According to r²SCAN, Sr2MgCl6 in C2/m has an average volume per atom of 25.4 Å³ per atom.

According to PBEsol+DMFT, Al₃TaTi₂ in Cmmm (ε_[100] = -3.6%, uniaxial) has a maximum long-time d-shell magnetic moment in the paramagnetic phase of 0.206 μ_B, a maximum short-time (τ = 0) d-shell moment of 1.633 μ_B and a quasiparticle mass renormalization of 1.165.

At the PBEsol+DMFT level, TaRhCoPt in Pmmm shows a maximum long-time d-shell magnetic moment in the paramagnetic phase of 0.384 μ_B, a maximum short-time (τ = 0) d-shell moment of 1.488 μ_B and a quasiparticle mass renormalization of 1.474.

At the LDA (VWN) level, Ag₂CrPt₉ in P4/mmm (spin-polarized, FM) shows a net magnetic moment μ of 0.20 μ_B/atom.

At the PET-OMat-S (machine-learned potential) level, Al₃As₂Ga₅N₆ in Cm shows a formation enthalpy of -0.51 eV/atom.

According to r²SCAN, NiPd₃ in Cmmm has a density of electronic states g(E) within roughly 0.2 eV on either side of the Fermi level of 0.861 states/eV per atom, a ⟨vF⟩ of 3.581 10⁵ m/s, a DOS spin polarization near EF of -57.54 %, a shear modulus (VRH average) of 68.02 GPa, an E_VRH of 181.0 GPa and a largest local spin magnetic moment μ_spin of 1.173 μ_B.

According to MS0, AgCd₂InSe₄ in I-42m has a formation enthalpy of -0.52 eV/atom.

According to r²SCAN, Cu₂Se₂SnTe in Imm2 has a density of electronic states g(E) within roughly 0.2 eV on either side of the Fermi level of 0.038 states/eV per atom.

According to HSE06+D3, C₈H₇ClO₂Ru in P-1 (at p = 2 GPa) has a computed direct band gap of 4.022 eV.

According to r²SCAN+rVV10, C₂NiPd₅ in C2 has an average volume per atom of 12.4 Å³ per atom.

At the HSE level, Br₂CuFeI₂ in P1 shows a computed energy gap of 2.02 eV.

At the GGA-PBEsol level, TaTi3Si4C8 in R3m (at 2 GPa) shows a computed energy gap of 0.00 eV.

At the HSEsol level, ordered Sc₀.₆In₀.₄N in Immm shows a computed direct band gap of 2.104 eV.

According to GGA-PBEsol, Cu₃GaZr₂ in Fmmm has a density of electronic states g(E) within roughly 0.4 eV on either side of the Fermi level of 0.562 states/eV per atom.

At the SCAN0 level, C₆Cl₄O₂ in P2₁/c shows a computed direct band gap of 3.506 eV.

At the GW (G₀W₀@PBE) level, HfO₄Sn in P-4m2 (at p = 12 GPa) shows a computed direct band gap of 3.756 eV.